Calculated properties

The reaction N-H* + HfCl4 → N-HfCl3* + HCl at a full inhibitor layer of 1,2-ethanedithiol (bound by ethanedithiol + NH2* → C2H5S2* + NH3; 3.4 per nm²) on amorphous Si3N4 surface with 4.3 NH2 nm⁻² and 4.3 NH nm⁻² (simulation cell cross-section 1.16 nm²) was studied in ωB97M-V//r²SCAN+rVV10 (remark: not checked against measurements; its edge-sharing tetrahedra may be unusually reactive; one patch of a glass that a learned potential made; the reference layer relaxed to a lower form; the slab has a lower form), where its ΔEr for non-interacting reactants going to non-interacting products equals 0.16 eV.

The reaction Si-N + H2 → Si-H + H-N of one molecule with one Si-N bond in vitreous Si2N2O (at one 1.88 Å bond picked for a low transition state and for a low product, with the attacked Si bonded to 4 N, and the leaving N to 3 Si at angles of 89° and 156° to the bond, in the product) was studied in r²SCAN+rVV10 (remark: a learned potential made the glass), where its q_Bader(attacked Si) equals 3.00 e, its Bader charge q(N) of the leaving atom equals -2.01 e, its Bader charge on the attacking H atom of the molecule equals -0.67 e and its net Bader charge on the transferring H equals 0.45 e.

Cd on the Si site in 4H-silicon carbide (space group P63mc) (h configuration on the Si sublattice, M(q = -1) = 1 μ_B, M(q = -2) = 0 μ_B) was studied in HSE06 (remark: from an extrapolated curve; such barriers missed their lab check, and real ones can be far lower), where its classical barrier to hole trapping by the defect in charge state -2, from configuration-coordinate curves equals 1.26 eV.

Within ωB97M-V//ωB97X-D3(BJ), the gas-phase dissociation nBuOH⁺ (rearranged) → CH3CH2CH2CHOH⁺ + H (parent molecule: 1-butanol) (remark: not checked against measurements) is found to have a dissociation energy at 0 K of 0.95 eV.

a ferroelectric o-phase (Pca21) Hf0.5Zr0.5O2 (001) layer between two grounded Ti-terminated TiN (111) contacts (8 cation planes thick, ordered alloy, rock-salt TiN strained to fit the film, abrupt single-domain model, polarization counted from cubic fluorite, with 1 O removed for each outermost cation at its top interface, at the top electrode) was studied in PBEsol on r²SCAN+rVV10 geometries (remark: the same calculation in r2SCAN+rVV10 missed its lab check; a band edge is near the Fermi level in r2SCAN+rVV10, so carriers may spill into the film; includes any change in the interface's bonding), where its ΔφBn on switching P from pointing toward the electrode to pointing away from it equals 0.72 eV.

gaseous BHFCl (name: chlorofluoroborane) was studied in PBE0-D3(BJ)//ωB97X-D3(BJ), where its ionization energy without geometry relaxation equals 12.23 eV and its adiabatic ionisation potential (AIP) equals 11.76 eV.

Within r2SCAN, barium-doped ZrO2 in the polar Pca2_1 phase, Ba on 6.25% of cation sites with compensating V_O on 3.12% of O sites ((001) thin film under -2% epitaxial strain, equal biaxial, one Zr30Ba2O62 SQS supercell, single-domain, Cartesian 1 along the longest lattice vector of the polar cell, 3 along +P with fluorite as the zero of polarization) (remark: not checked against measurements) is found to have a C44 of 84 GPa, a C55 of 81 GPa and a C66 of 112 GPa.

Within HSE06 on r²SCAN geometries, heavily bromine-doped ZnO (P63mc, 2.78% of the oxygen replaced, 1.2×10²¹ dopant atoms/cm³) (neutral dopants on a regular lattice, r2SCAN cell of the dopant-free crystal, SOC off) (remark: this method missed its lab check) is found to have a theoretical change in the gap between the host-like VBM and CBM on doping of -0.105 eV.